r²SCAN on r²SCAN+rVV10 geometries predicts that a surface N atom (bonded to 2 H and Si, and to Hf of the adsorbate; donating an H bond to N; level with the adsorbate-free surface's top heavy atom) beside intact adsorbed HfCl4 on (0001) surface of β-Si₃N₄ with NH₂ and NH coverages of 6.0 and 6.0 nm⁻² (surface coverage 0.67 nm⁻²) has a N Bader charge (ground state) of -1.66 e and an atoms-in-molecules (AIM) charge on N with the core vacancy present and its charge counted of -1.47 e.